1. Al2 Au1 Co1 (P4/mmm): r²SCAN logarithmic derivative of the magnetic moment with respect to volume 1.13, bulk modulus of elasticity 160 GPa